PBEsol run on LiRhS2 (P-3m1) finished: bulk modulus = 76 GPa
HSE12s run on orthorhombic beryllium silicon nitride (010) surface, 11.5 Å slab finished: calculated band gap = 4.90 eV
LDA run on β-gallium monosulfide finished: calculated widest gap near the Fermi level = 1.486 eV, calculated gap between filled and empty levels = 1.486 eV [experiment: band gap = 2.53 eV]
LC-ωPBE run on Cs2Sr2PAs (P4mm, no. 99), Si_As defect, 25% Si doping (remark: doubtful: differences from other cells or methods may come from unequal k-meshes, smearings or other settings) finished: largest spin moment on one atom = 0.483 μB